Computed values

Q: What does r2SCAN+rVV10 give for the etch step (*Si)SiBr3 + HF(g) + H2O(g) → *SiH + H2O(g) + SiBr3F(g) (HF breaking the last Si-Si back bond, with H2O as the proton's relay) on Si(111), with one H on each top Si atom (1.15 nm² cell)?
A: The length of the newly formed Si-H bond in the product is 1.50 angstrom.

Task: estimate the DFT (PBEsol) result for polar orthorhombic (Pca21) ZrO2 with Mg on 3.12% of the cation sites and compensating vacancies on 1.56% of the O sites ((001) film at -3% biaxial strain, one quasi-random Zr31MgO63 cell, lowest unconstrained path found for polarization reversal in 32 formula units) (remark: not checked against measurements; the path passes a structure below both polar states).
Answer: polarization reversal barrier 22.7 meV per formula unit

Q: What does transition-state theory on optB88-vdW//r2SCAN+rVV10 give for the reaction [CH3O3S]* + HfCp(NMe2)3 → NMe2* + [CH3O3S]Hf(C5H5)(NMe2)2 (HfCp(NMe2)3 = (cyclopentadienyl)tris(dimethylamido)hafnium) at a full inhibitor layer of methanesulfonic acid (bound by MeSO3H → CH3SO3* + ½ H2; 5.4 per nm²) on pristine Cu(111) (1.48 nm² cell, gas at 10 Pa) (remark: not checked against measurements; a surface atom is drawn up, over an unknown barrier; an inhibitor lifts off the surface, over an unknown barrier; from a constrained structure, not a true saddle; the reference layer relaxed to a lower form; with estimated vibrations)?
A: The lg(k/s⁻¹) for the reaction starting from the adsorbed state, 250 °C is -2.9.

Q: What does RPBE+D4 give for diffusion of the Co vacancy along the coincidence interface of Si-terminated CoSi2(111) with two sheets of graphene (matched at 3:7 surface cells, rotated by 10.9°, graphene strained by 0.1% and 0.1%) (remark: the same calculation in r2SCAN missed its lab check; an idealized interface; its dispersion energy is unsure; the saddle's electronic state is unsure)?
A: The migration barrier E_m, [-101] direction is 1.67 eV, the migration barrier E_m, [1-21] direction is 1.67 eV, the minimum migration barrier over directions, relative to the bulk value is -1.13 eV and the migration barrier in the easiest direction minus the bulk's, plus the segregation energy is -1.45 eV.

Q: What does r2SCAN on HSE06 geometries give for substitutional Cu on the Zr site (Cu_Zr) in monoclinic ZrO2 (P2_1/c, monoclinic) (charge -2, spin 1/2, about C1 symmetry, nucleus: O with 1 Cu at 1.94 Å and 2 Zr at 2.01 to 2.11 Å, 1.94 Å from the atom with the most spin)?
A: The ¹⁷O C_Q is -2.40 MHz and the spin density integrated over the atom's Voronoi cell is 0.084 electrons.

Q: What does ωB97M-V/SMD//B3LYP-D4 give for the third transition state in the aqueous cleavage of the Ge-Ge bond of Ge(GeH3)2F-GeH3 (a cluster model of germanium) by F⁻ (3 further explicit waters, etchant at 1 mol/L, associative path; at this point: H transfer)?
A: The q_IAO(central Ge) is 0.96 e and the charge of the departing Ge atom in the intrinsic atomic orbital basis is -0.20 e.

Task: estimate the LAK with a full core hole on r2SCAN geometries result for an O atom (neighbours Ga at 1.87 Å (which has 4 O), Ga at 1.90 Å (4 O), Ga at 1.92 Å (4 O); 2.81 Å from the defect) at an O vacancy (charge 0; the missing O was bonded to 3 Ga; nearest metals Ga at 1.5 Å, Ga at 1.6 Å, Ga at 2.2 Å, Ga at 3.4 Å and Ga at 3.5 Å) in amorphous Ga2O3 (a-Ga2O3) (1 eV broadening, energy scale calibrated to ZnO's measured peak) (remark: such values missed their lab check; a learned potential made the glass).
Answer: oxygen K-edge XAS onset (0.25 Mb cross-section threshold) 533.19 eV, center of gravity of the O K-edge absorption from 528 to 548 eV 538.75 eV, E_peak (O K-edge XAS, peak 1 of 2) 534.6 eV and energy position of oxygen K-edge XANES peak 2 of 2 538.9 eV

Q: What does HSE06-D3//r2SCAN+rVV10 give for benzene adsorbed on hydroxylated monoclinic HfO2(-111), with 2.3 terminal OH and 2.3 bridging OH per nm² (coverage 0.76 per nm², intact) (remark: not checked against measurements)?
A: The adsorption energy (negative if bound) is -0.82 eV.

Q: What does r2SCAN+rVV10 give for the etch reaction ZrF4(s) + 2 Hhfac(g) → ZrF2(hfac)2(g) + 2 HF(g) of ZrF4 (bulk) (C2/c)?
A: The ΔE_rxn per atom removed (overall reaction) is 2.17 eV.

Q: What does LAK give for Ca1 Ge1 H1 Ni1 (P4/nmm, tetragonal) (r2SCAN structure)?
A: The ρ₀λ product along a (constant mean free path approximation) is 10.7 ×10⁻¹⁶ Ω m², the (ρ₀λ)_c, constant mean free path is 161 ×10⁻¹⁶ Ω m² and the resistivity-mean free path product ρλ in the constant-λ approximation (from the orientationally averaged conductivity) is 15.5 ×10⁻¹⁶ Ω m².

Task: estimate the r2SCAN meta-GGA result for the C self-interstitial (C_i) in 3C-SiC (F-43m, cubic) (in its lowest form at each charge) (remark: the spin is unsure; not checked against measurements).
Answer: relaxation volume of the defect with charge 0 13.2 Å3, (dE_f/dε_∥)_min over orientations, (001) biaxial strain, tension positive, q = 0 -332 meV/%, upper bound over defect orientations of the formation energy change per unit tensile biaxial strain in the (001) plane, defect charge 0 -96 meV/%, strain sensitivity of the defect formation energy under [110] uniaxial tensile stress, signed minimum over orientations (q = 0) -176 meV/% and rate of change of the formation energy with uniaxial-stress tensile strain along [110], q = 0, highest value over orientations -51 meV/%

Task: estimate the a collision-limit estimate on CCSD(T)//PBE0-D3(BJ) result for the gas-phase reaction Te(NHtBu)2 → Te(NHtBu) + NHtBu (remark: not checked against measurements).
Answer: log10 of the upper-bound first-order rate constant (s⁻¹) in the high-pressure limit at 200 °C -2.4, log10 of the upper-bound first-order rate constant (s⁻¹) in the high-pressure limit at 300 °C 1.7 and log10 of the upper-bound first-order rate constant (s⁻¹) in the high-pressure limit at 400 °C 4.6

Q: What does transition-state theory on optB88-vdW//r2SCAN+rVV10 give for the reaction MoO2Cl2 → MoO2Cl* + Cl* at a full inhibitor layer of acetylacetone (enol) (bound by Hacac → C5H7O2* + ½ H2; 3.4 per nm²) on bare TiN(100) (1.78 nm² cell, gas at 10 Pa) (remark: not checked against measurements; with estimated vibrations)?
A: The base-10 logarithm of the reverse rate coefficient in s⁻¹ at 400 °C is 3.2.

Task: estimate the rev-vdW-DF2 with HSE06 band edges result for substitutional Br on the O site (Br_O) in cassiterite (SnO2) (with the pure elements as reservoirs) (remark: not converged with the cell's size; not checked against measurements).
Answer: defect formation energy at mid-gap 4.24 eV and favored charge state for the Fermi level at the gap center 1 e

Q: What does RPBE//rev-vdW-DF2 give for the reaction H2* → 2 H* on Al/Ni-terminated NiAl(110) precovered with 7.5 Al(CH3) per nm² (0.94 nm² cell) (remark: the layer rearranges into a higher form than its reference, and a lower one may exist; a lower path, on which other bonds change too, may exist; DFT didn't follow the whole path)?
A: The forward activation barrier from the adsorbed reactant is 1.59 eV, the reverse reaction barrier with respect to separately adsorbed products is 1.53 eV, the apparent activation barrier, referenced to the gas-phase reactant is 1.60 eV and the change in transition-state energy from the clean surface, with both energies relative to the gas is 1.21 eV.

Q: What does DFT (PBEsol) give for the band of the O-H stretch of weakly hydrogen-bonded OH bonded to two Al (one mode per cell) at the reacting site after the step O-H* + HfI4 → O-HfI3* + HI on hydroxylated α-Al2O3(0001), with 15.3 bridging OH per nm² (1.4 nm² cell) (remark: such values missed their lab check in r2SCAN+rVV10; the product may have lower forms)?
A: The harmonic frequency is 3610 cm^-1.

Task: estimate the HSE06 (relaxed in HSE06) result for an O2_i molecule in a-In-Ga-Zn-O at an In:Ga:Zn atomic ratio of 2:1:3 (at a site beside a void where it rests at charge 0 as a triplet O2 molecule, with O bonded to no metal, and O bonded to no metal) (remark: a learned potential made the glass; not checked against measurements, and a related check on crystals missed; one site in one model).
Answer: (0/2-) level's depth below the conduction band minimum 0.41 eV, (0/-) level's depth below the conduction band minimum 0.20 eV and (-/2-) level's depth below the conduction band minimum 0.62 eV

Q: What does scalar-relativistic r2SCAN give for the scandium–lead neutral-atom pair in isolation (lowest electronic state found, classical scattering by the repulsive part of the potential, Pb striking Sc at rest, by laboratory energy) (remark: not checked against measurements)?
A: The elastic stopping cross section at 561 eV is 822 eV Å², the elastic stopping cross section at 1683 eV is 1490 eV Å², the elastic stopping cross section at 5609 eV is 2670 eV Å² and the elastic stopping cross section at 16827 eV is 4220 eV Å².

Q: What does HSE06 hybrid DFT give for substitutional Cu on the Ga site (Cu_Ga) in wurtzite GaN (P6_3mc, hexagonal) (charge -1, spin 1/2, about Cs symmetry, nucleus: Cu with 4 N at 1.96 to 2.05 Å, part of the defect and with the most spin) (remark: transition-metal guests' couplings missed their lab check; much of the isotropic part may be the PAW potential's error; the orbital term is left out, and may be large)?
A: The copper-63 hyperfine interaction along the principal axis of weakest coupling is 357 MHz, the principal copper-63 hyperfine component of intermediate magnitude is -440 MHz, the largest-magnitude principal value of the ⁶³Cu hyperfine tensor is -521 MHz and the core-polarization contribution to the isotropic hyperfine coupling constant of ⁶³Cu is -217 MHz.

Q: What does DD-PBE0 give for interstitial O in amorphous InGaZnO4 (cooled at 270 K/ps) (at a site where it rests at charge 0 as a peroxide ion, with O bonded to In at 2.17 Å, In at 2.23 Å, In at 2.24 Å, and O bonded to Ga at 1.90 Å, In at 2.25 Å) (remark: a learned potential made the glass; not checked against measurements, and a related check on crystals missed; a single hole may be bound too weakly; one site in one model; a lower form of another sort isn't counted)?
A: The correlation energy U including structural relaxation is -0.84 eV.

Task: estimate the PBE0-D3(BJ)//ωB97X-D3(BJ) result for the gas-phase dissociative electron attachment e⁻ + SiCl2(OSiMe3) → SiCl(OSiMe3) + Cl⁻ (remark: not checked against measurements).
Answer: thermochemical threshold at 0 K -0.57 eV

Task: estimate the DFT (PBEsol) result for m-phase Hf0.5Zr0.5O2 (P21/c) with a silicon content of 6.25% of all cations (clamped to the polar phase's (001) plane at +2% biaxial strain, in its own lowest orientation, one quasi-random Hf15Zr15Si2O64 cell) (remark: not checked against measurements).
Answer: average low-frequency dielectric constant at constant strain 18.9, clamped out-of-plane static permittivity, with the long and twofold axes both in the film plane 21.0, average ion-clamped dielectric constant ε_∞ 5.01, smallest principal value of ε_r^S (static) 16.4, ε_2^S (static, ε_1^S ≤ ε_2^S ≤ ε_3^S, principal values) 19.1 and largest principal static dielectric constant at fixed strain 21.1

Task: estimate the r2SCAN+rVV10//rev-vdW-DF2 result for Al(N(CH3)2)(Me-amd)* → Al(Me-amd)* + N(CH3)2* on the Al/Rh-terminated RhAl(110) surface (Me-amd: N,N'-dimethylacetamidinate) (remark: this method puts whole depositions too far uphill).
Answer: reaction energy with each species adsorbed separately 0.36 eV

Task: estimate the RPBE//rev-vdW-DF2 result for Co(CH2CHCH2)(CO)2* → Co(CH2CHCH2)(CO)* + CO* on Al/Co-terminated CoAl(110) (remark: an earlier saddle may be higher).
Answer: forward activation barrier from the adsorbed reactant 0.24 eV

Task: estimate the HSE06 on r2SCAN geometries result for an O atom (bonded to 2 Ga and 1 Zn at 1.84 to 1.98 Å) in amorphous Ga-Zn-O with Ga:Zn = 5:1 (defect-free, quenched sample 1) (remark: such values missed their lab check; a learned potential made the glass).
Answer: ¹⁷O C_Q 6.22 MHz

Task: estimate the RPBE//r2SCAN+rVV10 result for the reaction CH3* + H* → CH4(g) (recombinative desorption) at two neighbouring top atoms (Si-CH3 and Ge-H) on otherwise H-covered Si(111) (1.15 nm² cell) (remark: r2SCAN+rVV10 missed its lab check on barriers; a state with two lone dangling bonds may have a lower, spin-polarized form).
Answer: ΔE‡ 2.65 eV and energy barrier of the reverse surface reaction, from adsorbed products 1.21 eV

Task: estimate the CCSD(T)//ωB97X-D3(BJ) result for the electron-induced loss of a singly charged iodine cation from gas-phase HfCl3I leaving neutral HfCl3 and 2 free electrons (remark: not checked against measurements; includes a large, rough spin-orbit shift).
Answer: thermochemical threshold at 0 K 13.91 eV

Task: estimate the HSE06 + transition-state theory with r2SCAN prefactors result for V_O in a-In-Ga-Zn-O (In:Ga:Zn = 4:2:3) (mean over samples) (remark: a learned potential made the glass; not checked against measurements).
Answer: log₁₀(D / cm² s⁻¹) at 100 °C for E_F = E_CBM, including trapping at q = 0 -19.9, log₁₀(D / cm² s⁻¹) at 200 °C for E_F = E_CBM, including trapping at q = 0 -15.9, log₁₀(D / cm² s⁻¹) at 300 °C for E_F = E_CBM, including trapping at q = 0 -13.3 and log₁₀(D / cm² s⁻¹) at 400 °C for E_F = E_CBM, including trapping at q = 0 -11.4

Task: estimate the r2SCAN-D4/SMD//B3LYP-D4 with 12 explicit outer waters result for the aqueous half-reaction [RuO2F2(OH)]⁻ + H2O + 2 H⁺ + 2 e⁻ ⇌ [RuF2(OH)3(H2O)]⁻ (remark: the method's mean absolute error on like measurements is 0.30 V).
Answer: standard potential E° vs. SHE 0.90 V

Q: What does r2SCAN+rVV10 give for polar orthorhombic (Pca21) ZrO2 with Y on 6.25% of the cation sites, Ga on 6.25% of the cation sites and compensating vacancies on 3.12% of the O sites (stress-free, one quasi-random Zr28Y2Ga2O62 cell)?
A: The average Bader charge per Y atom is 2.26 e, the average Bader charge per Zr atom is 2.68 e, the average Bader charge per Ga atom is 2.00 e and the average Bader charge per O atom is -1.35 e.

Q: What does r2SCAN ΔSCF give for substitutional N on the O site (N_O) in low quartz (SiO2) (charge -1, atom: O with 2 Si at 1.59 to 1.66 Å, 2.8 Å from the defect) (remark: such values missed their lab check)?
A: The O 1s core-electron binding energy shift (ΔCEBE) relative to the pristine lattice is -1.51 eV, the initial-state term of ΔE_B(O 1s) (defective minus perfect crystal) is -1.40 eV and the ΔE_B(O 1s) due to final-state effects (vs. the pristine host) is -0.11 eV.

Task: estimate the HSE06 on r2SCAN geometries result for an In atom (neighbours O at 2.07, 2.08, 2.12, 2.20 and 2.21 Å; nearest metal Zn at 2.89 Å; 4.27 Å from the defect) at interstitial H (charge 0; as H on metal; nearest metals Zn at 1.7 Å, Zn at 1.7 Å, In at 2.8 Å, Zn at 3.0 Å and In at 3.0 Å) in amorphous In-Zn-O with In:Zn = 1:5 (remark: a learned potential made the glass; the structure isn't a minimum in HSE06; this method's Ga and In couplings were 30 to 70% too small in two measured radicals; the isotropic part lacks core polarization; this form is never the stable one in HSE06).
Answer: a_iso(¹¹⁵In) -43.3 MHz, ¹¹⁵In A-tensor principal value (smallest by absolute value) -39.0 MHz, ¹¹⁵In hyperfine interaction along the principal axis of second-strongest coupling -45.0 MHz and largest-magnitude principal value of the ¹¹⁵In hyperfine tensor -46.0 MHz